{"compound": "SrMgPt2Zn", "space_group": "I-4m2", "system": "(100) surface, 4.2 Å film", "method": "DFT-r2SCAN", "specific surface energy [J m⁻²]": 1.04}